AsInMn$_{2}$Pd$_{4}$ (space group R-3m), at the lattice parameters of Mn$_{2}$Pd$_{4}$InSb by r2SCAN -> density of electronic states g(E) within roughly 0.2 eV on either side of the Fermi level 0.366 states/eV per atom, spin polarization ratio near the Fermi energy -16.17 %, largest atomic spin magnetic moment 4.356 μB
Ga$_{5}$IrLa (space group P4/mmm) by r2SCAN -> density of electronic states g(E) within roughly 0.2 eV on either side of the Fermi level 0.291 states/eV per atom
B$_{4}$CrW$_{3}$ (space group Imm2), +1.5% axial strain in the [100] direction by r2SCAN -> density of electronic states g(E) within roughly 0.2 eV on either side of the Fermi level 0.408 states/eV per atom, E$_{strain}$ 3.105 meV atom⁻¹, longitudinal stress in uniaxial tension (+) or compression (−) 6.599 GPa
In$_{2}$La (space group P6/mmm), at the lattice parameters of GdIn$_{2}$ by LDA (VWN) -> density of electronic states g(E) within roughly 0.2 eV on either side of the Fermi level 0.666 states/eV per atom, average Fermi velocity 4.479 10⁵ m/s
HfPtSnTe$_{6}$ (space group P3m1) by rev-vdW-DF2 -> density of electronic states g(E) within roughly 0.2 eV on either side of the Fermi level 0.433 states/eV per atom
Ir$_{7}$Ni (space group Fm-3m), +3% axial strain in the [110] direction by OFR2 -> density of electronic states g(E) within roughly 0.2 eV on either side of the Fermi level 1.029 states/eV per atom, spin polarization ratio near the Fermi energy -1.60 %, largest atomic spin magnetic moment 0.968 μB
Sc2RuPd (space group Fm-3m) by PBEsol -> density of electronic states g(E) within roughly 0.2 eV on either side of the Fermi level 0.371 states/eV per atom, average Fermi velocity 4.901 10⁵ m/s
Sr2RhCdN (space group P4/mmm) by r2SCAN -> density of electronic states g(E) within roughly 0.2 eV on either side of the Fermi level 0.370 states/eV per atom, G$_{VRH}$ 35.18 GPa, polycrystalline Young's modulus (Hill) 89.67 GPa, elastic stiffness constant C$_{11}$ 109.3 GPa, elastic stiffness constant C$_{12}$ 14.93 GPa, elastic stiffness constant C$_{13}$ 36.83 GPa
AlMo$_{3}$Nb$_{3}$Ta (space group R3), biaxially strained by -1.5% in the (11-20) plane by r2SCAN -> density of electronic states g(E) within roughly 0.2 eV on either side of the Fermi level 0.574 states/eV per atom, E$_{strain}$ 8.654 meV atom⁻¹, mean in-plane stress σ$_{∥}$ (positive = tensile) -5.293 GPa
Sn3Bi4 (space group P-43m), at 2 GPa by optB88-vdW -> density of electronic states g(E) within roughly 0.2 eV on either side of the Fermi level 0.180 states/eV per atom
AuBi (space group P6$_{3}$/mmc) by WC+SOC -> density of electronic states g(E) within roughly 0.2 eV on either side of the Fermi level 0.423 states/eV per atom
LaO$_{6}$Ru$_{2}$Sc (space group R3) by LDA -> density of electronic states g(E) within roughly 0.2 eV on either side of the Fermi level 0.771 states/eV per atom, spin polarization ratio near the Fermi energy -27.10 %, largest atomic spin magnetic moment 0.468 μB
CrMo2C2 (space group R-3m) by HSE06 -> density of electronic states g(E) within roughly 0.2 eV on either side of the Fermi level 0.339 states/eV per atom, spin polarization ratio near the Fermi energy -20.62 %, largest atomic spin magnetic moment 2.380 μB
HfCd (space group P4/nmm), on the lattice of HfAg by PBEsol -> density of electronic states g(E) within roughly 0.2 eV on either side of the Fermi level 0.700 states/eV per atom, average Fermi velocity 3.972 10⁵ m/s, elastic stiffness constant C$_{11}$ 130.2 GPa, elastic stiffness constant C$_{12}$ 173.8 GPa, elastic stiffness constant C$_{13}$ 173.2 GPa, elastic stiffness constant C$_{33}$ 114.8 GPa
Mo$_{2}$Nb$_{2}$V$_{3}$ (space group R-3m) by HSE06 (remark: doubtful: this method may have relaxed the cell to another structure than the given one) -> density of electronic states g(E) within roughly 0.2 eV on either side of the Fermi level 0.867 states/eV per atom
Ba$_{2}$GaIn$_{3}$Ni$_{4}$ (space group P-4m2), at the lattice parameters of Ba$_{2}$Pt$_{4}$In$_{3}$Ga by LDA (remark: doubtful) -> density of electronic states g(E) within roughly 0.2 eV on either side of the Fermi level 0.838 states/eV per atom